{"compound": "Cu48 Ge7 Tc1", "space_group": "Pmm2", "method": "r2SCAN", "average volume per atom [A^3/atom]": 12}